a-SiO₂ with a surface OH coverage of 4.1 per nm², bis(ethylcyclopentadienyl)ruthenium adsorbed on a full inhibitor layer of HCOOH (bound by HCOOH + OH* → CHO2* + H2O; 4.1 per nm²), simulation cell cross-section 1.45 nm² / transition-state theory on HSE06-D3(BJ)//r2SCAN+rVV10 (remark: not checked against measurements; one patch of a glass that a learned potential made; the slab has a lower form; with estimated vibrations) / kB T² d ln k_des/dT for molecular desorption at 250 °C: 0.77 eV / lg(k_des/s⁻¹), molecular desorption, T = 150 °C: 9.0 / lg(k_des/s⁻¹), molecular desorption, T = 250 °C: 10.8 / lg(k_des/s⁻¹), molecular desorption, T = 350 °C: 12.0
bare amorphous HfO2, aniline adsorbed, 1.19 nm² cell / transition-state theory on ωB97M-V//r2SCAN+rVV10 (remark: not checked against measurements; one patch of a glass that a learned potential made) / kB T² d ln k_des/dT for molecular desorption at 250 °C: 2.14 eV / lg(k_des/s⁻¹), molecular desorption, T = 150 °C: -7.4 / lg(k_des/s⁻¹), molecular desorption, T = 250 °C: -2.5 / lg(k_des/s⁻¹), molecular desorption, T = 350 °C: 0.8 / lg(k_des/s⁻¹), molecular desorption, T = 450 °C: 3.2
amorphous Si3N4 with 4.3 NH2 and 4.3 NH per nm², tricarbonyl(cycloheptatriene)molybdenum adsorbed on a full inhibitor layer of acetylacetone (enol) (bound by Hacac + NH2* → C5H7O2* + NH3; 3.4 per nm²), less one molecule per cell,, 1.16 nm² cell / transition-state theory on r2SCAN+rVV10 (remark: not checked against measurements; one patch of a glass that a learned potential made; the slab has a lower form; with estimated vibrations) / kB T² d ln k_des/dT for molecular desorption at 250 °C: 0.68 eV / log10 A (s⁻¹), molecular desorption, 250 °C: 17.9 / lg(k_des/s⁻¹), molecular desorption, T = 150 °C: 9.8 / lg(k_des/s⁻¹), molecular desorption, T = 250 °C: 11.3 / lg(k_des/s⁻¹), molecular desorption, T = 350 °C: 12.4
bare W(110), HfCl4 adsorbed on a full inhibitor layer of pyridine (bound by pyridine → C5H4N* + ½ H2; 4.7 per nm²), less one molecule per cell,, 1.48 nm² cell / transition-state theory on r2SCAN+rVV10 (remark: not checked against measurements; the inhibitors move aside, over an unknown barrier; with estimated vibrations) / kB T² d ln k_des/dT for molecular desorption at 250 °C: 2.96 eV / log10 A (s⁻¹), molecular desorption, 250 °C: 18.3 / lg(k_des/s⁻¹), molecular desorption, T = 150 °C: -16.9 / lg(k_des/s⁻¹), molecular desorption, T = 250 °C: -10.2 / lg(k_des/s⁻¹), molecular desorption, T = 350 °C: -5.6
amorphous Al2O3 with 7.2 OH per nm², WCl5 adsorbed on a full inhibitor layer of (dimethylamino)trimethylsilane (bound by SiMe3(NMe2) + H* → SiC3H9* + C2H7N; 2.7 per nm²), less one molecule per cell,, 1.11 nm² cell / transition-state theory on optB88-vdW//r2SCAN+rVV10 (remark: not checked against measurements; one patch of a glass that a learned potential made; the slab has a lower form; with estimated vibrations) / kB T² d ln k_des/dT for molecular desorption at 400 °C: 1.52 eV / lg(k_des/s⁻¹), molecular desorption, T = 250 °C: 3.5 / lg(k_des/s⁻¹), molecular desorption, T = 400 °C: 6.7 / lg(k_des/s⁻¹), molecular desorption, T = 550 °C: 8.8
clean Ru(0001) surface, bis(ethylcyclopentadienyl)ruthenium adsorbed on a full inhibitor layer of trimethoxy(propyl)silane (bound by Si(nPr)(OMe)3 → SiC6H15O3* + ½ H2; 1.9 per nm²), less one molecule per cell,, simulation cell cross-section 1.57 nm² / transition-state theory on optB88-vdW//r2SCAN+rVV10 (remark: not checked against measurements; with estimated vibrations) / kB T² d ln k_des/dT for molecular desorption at 250 °C: 1.43 eV / lg(k_des/s⁻¹), molecular desorption, T = 150 °C: 1.4 / lg(k_des/s⁻¹), molecular desorption, T = 250 °C: 4.7 / lg(k_des/s⁻¹), molecular desorption, T = 350 °C: 6.9